{"formula": "Ba₄SrAu₃(132) slab", "sg": "Cc, #9", "case": "BaSr₀.₅Au (out of Ba₄SrAu₃) termination above Ba₄SrAu₃", "xc": "r2SCAN", "electron work function [eV]": 2.40}
{"formula": "LaCoIn₅(001) slab", "sg": "P4/mmm, #123", "case": "LaIn termination above 2 In", "xc": "r2SCAN", "electron work function [eV]": 2.99}